- Nb4GeSe8 (P-1), neutral Nb vacancy (site 1 of 2), 26-atom cell, from the pure elements: r²SCAN (remark: doubtful: it includes the strain energy of another functional's geometry) E_form 3.28 eV
- Ca2Zn3Ga4Si (P-4m2), neutral Zn vacancy (5-fold site), 30-atom cell, from the pure elements: r²SCAN+SOC (remark: doubtful: it includes the strain energy of another functional's geometry) E_form 0.95 eV
- Pd3TlH (Pm-3m), neutral H vacancy, 40-atom cell, from the pure elements: vdW-DF-C09 (remark: doubtful: it includes the strain energy of another functional's geometry) E_form 0.75 eV
- In4N2PAs (P3m1, No. 156), point defect V_N^{0} (site 2 of 2), 32-atom supercell, elemental reference states: r²SCAN E_form 0.80 eV
- Pt9In2Bi (P4/mmm, No. 123), point defect Bi_In^{0}, 24-atom supercell, elemental reference states: MACE-MPA-0 (machine-learned potential) E_form 1.45 eV
- InGaAl4Sb6 (Pm), neutral Ga vacancy, 48-atom cell, from the pure elements: PET-OMat-S+D3(BJ) (machine-learned potential) E_form 1.78 eV
- SnGeO2 (P4/nmm), neutral Sn interstitial, 32-atom cell, from the pure elements: r²SCAN (remark: doubtful: it includes the strain energy of another functional's geometry) E_form 5.18 eV
- Zr4ZnGa (P4/mcc, No. 124), point defect Zr_Zn^{0}, 24-atom supercell, elemental reference states: GGA-PBEsol E_form 1.07 eV
- Ti3AgAl4 (P2/m, No. 10), point defect V_Ti^{0} (next to 8 Al and 4 Ti), 32-atom supercell, elemental reference states: r²SCAN E_form 1.92 eV
- NbCo4Au (F-43m, No. 216), point defect Nb_Au^{0}, 24-atom supercell, elemental reference states: r²SCAN+rVV10 (remark: doubtful: it includes the strain energy of another functional's geometry) E_form -0.58 eV
- CdS (R3m, No. 160), point defect V_S^{0} (site 4 of 4), 32-atom supercell, Cd-rich conditions: LDA E_form 1.75 eV
- MgCdZn4O6 (P3, No. 143), point defect Cd_i^{0}, 36-atom supercell, elemental reference states: LDA (remark: doubtful: it includes the strain energy of another functional's geometry) E_form 3.42 eV
- Cd4Al6O12S (I-43m), neutral O vacancy, 46-atom cell, from the pure elements: MS1 (remark: doubtful: it includes the strain energy of another functional's geometry) E_form 5.43 eV
- VIr7 (Fm-3m, No. 225), point defect O_i^{0}, 32-atom supercell, Ir-rich conditions: OFR2 (remark: doubtful: it includes the strain energy of another functional's geometry) E_form 0.57 eV
- FrNa2P (Pmmn), neutral P vacancy, 32-atom cell, from the pure elements: GGA-PBEsol E_form 2.12 eV
- PtAu3 (Pmm2, No. 25), point defect C_i^{0}, 32-atom supercell, Pt-rich conditions: r²SCAN+rVV10 E_form 2.66 eV
- LaPtNiAl (R3m, No. 160), point defect Ni_i^{0}, 32-atom supercell, elemental reference states: HSE (remark: doubtful: it includes the strain energy of another functional's geometry) E_form 0.75 eV
- In8N7As (Pm, No. 6), point defect V_N^{0} (site 2 of 7), 32-atom supercell, elemental reference states: HSE (remark: doubtful: it includes the strain energy of another functional's geometry) E_form 1.75 eV
- Sr2OsH6 (Fm-3m, No. 225), point defect V_Sr^{0}, 72-atom supercell, elemental reference states: r²SCAN E_form 6.07 eV
- A15 Ta3Pt, point defect V_Ta^{0}, 32-atom supercell, Ta-rich conditions: r²SCAN E_form 2.28 eV
- Ga4PAs2Sb (P-42m), neutral P-on-As antisite, 32-atom cell, from the pure elements: r²SCAN E_form -0.03 eV
- TiSn2TaSe8 (C2/m), neutral Sn-on-Se antisite (site 3 of 4), 24-atom cell, from the pure elements: r²SCAN+D3(BJ) E_form 1.59 eV
- Ta6W5Ru (Immm, No. 71), point defect V_W^{0} (site 1 of 3), 24-atom supercell, elemental reference states: r²SCAN E_form 2.96 eV
- Fe3PtPd2 (Cmmm), neutral Pd-on-Fe antisite (next to 4 Fe, 6 Pd and 2 Pt), 36-atom cell, from the pure elements: r²SCAN (remark: doubtful: it includes the strain energy of another functional's geometry) E_form 0.32 eV
- YCu6Ge2 (P4/mmm, No. 123), point defect B_i^{0}, 36-atom supercell, elemental reference states: r²SCAN E_form 1.48 eV
- Cd4Hg2S5Te (C222, No. 21), point defect V_Cd^{0}, 24-atom supercell, elemental reference states: mBEEF (remark: doubtful: it includes the strain energy of another functional's geometry) E_form 3.64 eV
- Ca3Au2Zn2Sb4 (P-3m1, No. 164), point defect V_Ca^{0} (12-fold site), 44-atom supercell, elemental reference states: HSE (remark: doubtful: it includes the strain energy of another functional's geometry) E_form 2.99 eV
- AuCu14Al (Amm2, No. 38), point defect Au_Cu^{0} (site 2 of 7), 48-atom supercell, elemental reference states: r²SCAN+SOC (remark: doubtful: it includes the strain energy of another functional's geometry) E_form -0.06 eV
- Hf10PtSb5 (C2, No. 5), point defect V_Sb^{0} (next to 10 Hf), 32-atom supercell, elemental reference states: r²SCAN+SOC (remark: doubtful: it includes the strain energy of another functional's geometry) E_form 4.12 eV
- YNiZnSi2 (I-4m2), neutral Ni vacancy, 25-atom cell, from the pure elements: r²SCAN E_form 1.80 eV
- Pd6Cu2Ge (P-62m, No. 189), point defect V_Pd^{0} (12-fold site), 27-atom supercell, elemental reference states: GGA-PBEsol E_form 1.46 eV
- RbAu3Si (R3, No. 146), point defect V_Au^{0}, 35-atom supercell, elemental reference states: LDA (remark: doubtful: it includes the strain energy of another functional's geometry) E_form 0.24 eV